{"formula": "usovite-type V2CoCaBa2F14", "xc": "r²SCAN+U", "average Bader charge of Ba [e]": 1.77, "average Bader charge of Ca [e]": 1.70, "average Bader charge of Co [e]": 1.56, "average Bader charge of V [e]": 2.10, "average Bader charge of F [e]": -0.79}
{"formula": "intermetallic Li4Cd", "sg": "C2/m, #12", "xc": "r²SCAN", "400–700 nm absorption cross section per volume of a sphere in water in the small-particle limit [μm²/μm³]": 48, "700–1350 nm absorption cross section per volume of a sphere in water in the small-particle limit [μm²/μm³]": 1.9}